Computed values

We ran DFT-HSE06 on a (100)-oriented BaGa$_2$Si$_2$ surface (space group Cmcm) (t$_{film}$ = 4.3 Å) (remark: doubtful) and found that its electronic density of states near the Fermi level (within about 0.2 eV) is 0.372 states/eV per atom.
We ran DFT-PBEsol on the (110) surface of La2NiGa6 (space group Fm-3m) (6.2 Å film) and found that its electronic density of states near the Fermi level (within about 0.2 eV) is 0.714 states/eV per atom.
When FeNi$_6$Pd$_2$ (space group C2/m) is calculated with DFT-HSE06, the electronic density of states near the Fermi level (within about 0.2 eV) is 0.301 states/eV per atom, the spin polarization near the Fermi level is -29.97 % and the highest spin moment of any atom is 3.563 μ_B.
We ran DFT-PBEsol on the (10-10) surface of ErCuPb (space group P63mc) (3.9 Å film) and found that its electronic density of states near the Fermi level (within about 0.2 eV) is 3.040 states/eV per atom, its spin polarization near the Fermi level is -79.64 % and its highest spin moment of any atom is 2.395 μ_B.
When uranium diboride (space group P6/mmm) is calculated with DFT-r2SCAN, the electronic density of states near the Fermi level (within about 0.2 eV) is 0.851 states/eV per atom and the Fermi velocity averaged over the Fermi surface is 2.707 10⁵ m/s.
We ran r²SCAN+SOC on a (11$\bar{2}$0)-oriented InMgZn surface (space group P$\bar{6}$m2) (t$_{film}$ = 11.6 Å) and found that its electronic density of states near the Fermi level (within about 0.2 eV) is 0.374 states/eV per atom.
We ran HSE12 on a (110)-oriented Al$_4$ScY$_5$ surface (space group P4/mmm) (t$_{film}$ = 7.5 Å) and found that its electronic density of states near the Fermi level (within about 0.2 eV) is 0.658 states/eV per atom.
We ran rev-vdW-DF2 on a (110)-oriented CuMoTi$_2$ surface (space group Fm$\bar{3}$m) (t$_{film}$ = 8.7 Å) and found that its electronic density of states near the Fermi level (within about 0.2 eV) is 0.998 states/eV per atom.
When the (10-11) surface of La2Pd6In (space group P-3m1) (11.6 Å film) is calculated with SG4, the electronic density of states near the Fermi level (within about 0.2 eV) is 0.320 states/eV per atom.
We ran DFT-HSE06 on a (110)-oriented Cu$_2$MgY surface (space group Fm$\bar{3}$m) (t$_{film}$ = 9.3 Å) and found that its electronic density of states near the Fermi level (within about 0.2 eV) is 0.605 states/eV per atom.
When a (110)-oriented RhRuTi$_2$ surface (space group Fm$\bar{3}$m) (t$_{film}$ = 8.6 Å) is calculated with DFT-PBEsol, the electronic density of states near the Fermi level (within about 0.2 eV) is 0.691 states/eV per atom.
When a (11$\bar{2}$0)-oriented BaGaZn surface (space group P6$_3$/mmc) (t$_{film}$ = 8.7 Å) is calculated with DFT-HSE06, the electronic density of states near the Fermi level (within about 0.2 eV) is 0.806 states/eV per atom.